Calculated properties

We ran HSE06@PBE on an isolated sheet of Bi3SbS3Te3 (space group Pm, No. 6) (thickness of 2 layers) (remark: doubtful) and found that its electron affinity χ is 4.84 eV.

We ran Stillinger-Weber (force field) on Zn5S2Se2Te (space group Imm2, No. 44) and found that its volume is 22.8 A^3/atom.

When Cd3Ag3Sn2 (space group Pmm2, No. 25) is calculated with PET-MAD-S 1.6 (machine-learned potential) (remark: doubtful: it relaxed to a cell whose proportions differ from the given one's by over 8%), the volume is 21.0 A^3/atom.

We ran PBEsol on the (110) NiFe surface (space group P4/mmm, No. 123) (5.1-Å-thick slab) and found that its density of electronic states g(E) within roughly 0.2 eV on either side of the Fermi level is 1.261 states/eV per atom, its spin polarisation of the electronic states near the Fermi level is -65.65 % and its largest atomic spin magnetic moment is 2.920 Bohr magnetons.

We ran PET-OMAD-S (machine-learned potential) on YInSc4Ga2N8 (space group C222, No. 21) and found that its volume is 11.4 A^3/atom.

We ran SevenNet-0 (machine-learned potential) on the (100) surface of AlTaO4 (space group C2/m) (17.4 Å film) and found that its E_surf is 1.36 J/m^2.

We ran SCAN on a Sn atom occupying a Si lattice site (Sn_Si) in Co3NiSi8 (space group Pm-3m, No. 221) (sublattice concentration 1/16) (remark: doubtful: it includes the strain energy of another functional's geometry) and found that its energy of substitution is 1.71 eV.

We ran PBEsol on MoSiC2 (space group P63mc, No. 186) and found that its a-axis lattice constant is 3.092 Å, its lattice parameter c is 11.10 Å, its mass density is 5.348 g/cm^3, its ⟨d_NN⟩ is 1.926 Å and its smallest interatomic separation is 1.875 Å.

When the (010) face of titanium monosilicide (TiSi) (space group Cmmm, No. 65) (8.4-Å-thick slab) is calculated with r2SCAN+rVV10, the E_surf is 1.43 J/m^2.

When Zn2Al5 (space group C2/m) is calculated with PBE, the density of electronic states g(E) within roughly 0.4 eV on either side of the Fermi level is 0.375 states/eV per atom.

When Ti2CoNi3Si6 (space group Amm2) is calculated with r²SCAN (remark: doubtful: the average over energy may be far from the value at the Fermi level itself, and can even change the other way), the density of electronic states g(E) within roughly 0.4 eV on either side of the Fermi level is 0.285 states/eV per atom.

We ran optB88-vdW on Bi substituting for Hf in HfSnS4 (space group P-3m1) (1 in 4) (remark: doubtful: it includes the strain energy of another functional's geometry) and found that its energy of substitution is 5.12 eV.

We ran PBE on ordered WSi1.5Ge0.5 (space group Amm2, No. 38) and found that its volume is 14.1 A^3/atom.

When ordered Ga0.5Al0.5 (space group Aem2, No. 39) is calculated with PBE, the a-axis lattice constant is 4.577 Å, the b-axis lattice constant is 4.473 Å, the lattice parameter c is 7.832 Å, the mass density is 4.007 g/cm^3, the ⟨d_NN⟩ is 2.535 Å and the mean Al–neighbor distance (7 nearest neighbors) is 2.717 Å.

We ran MACE-MPA-0 (machine-learned potential) on Sr3CaZn2N4 (space group Amm2, No. 38) and found that its isotropic shear modulus μ (Hill approximation) is 33.57 GPa, its aggregate Young's modulus Y (VRH) is 86.32 GPa, its Γ-point frequency of the computational cell's topmost phonon branch is 661.0 cm⁻¹, its formation energy referenced to the I4/mmm phases of Ca2ZnN2 and Sr2ZnN2 is 21.17 meV atom⁻¹, its ν_H is 0.286 and its longitudinal acoustic velocity (polycrystalline average) is 5.072 km/s.

We ran PBE+D3(BJ) on the (11-20) SiC3 surface (space group R3m, No. 160) (5.6-Å-thick slab) (remark: doubtful: it includes the strain energy of another functional's geometry) and found that its E_surf is 1.66 J/m^2.

When Al6Sb2PAs3 (space group P31m) is calculated with PET-MAD-S 1.6 (machine-learned potential), the ΔH_f is -0.48 eV/atom.

We ran LDA on LaYAl2O6 (space group R32) and found that its mass density is 6.144 g/cm^3, its ⟨d_NN⟩ is 1.968 Å, its a-axis lattice constant is 5.268 Å, its lattice parameter c is 12.74 Å, its mean La–neighbor distance (12 nearest neighbors) is 2.636 Å and its mean Y–neighbor distance (12 nearest neighbors) is 2.629 Å.

We ran PBE on a C atom occupying a N lattice site (C_N) (next to 6 Sc) in Sc5AlN6 (space group C2/m, No. 12) (sublattice concentration 1/12) and found that its a-axis lattice constant is 16.39 Å, its b-axis lattice constant is 3.150 Å, its lattice parameter c is 5.472 Å, its ⟨d_NN⟩ (dopant site, 6-fold coordination) is 2.264 Å and its atomic volume change ΔΩ/Ω_0 is 0.944 %.

When LaPdRuSn2 (space group I-4m2) is calculated with PET-MAD-S 1.6 (machine-learned potential), the volume is 22.5 A^3/atom.

When the (100) PtNiSi2 surface (space group Pmn21, No. 31) (7.0-Å-thick slab) is calculated with RPBE, the density of electronic states g(E) within roughly 0.2 eV on either side of the Fermi level is 0.439 states/eV per atom.

When the (110) chalcopyrite copper gallium diselenide surface (space group I-42d, No. 122) (4.0-Å-thick slab) is calculated with PBEsol, the E_vac − E_VBM is 5.61 eV.

Experimentally, CsI (Pm-3m) has an electron affinity of 0.1 eV. We ran LDA on the (001) surface of CsI (space group Fm-3m) (3.8 Å film) and found that its electron affinity χ is 0.71 eV.

When the (010) C54 titanium disilicide surface (space group Fddd, No. 70) (6.2-Å-thick slab) is calculated with PBE, the E_surf is 1.84 J/m^2.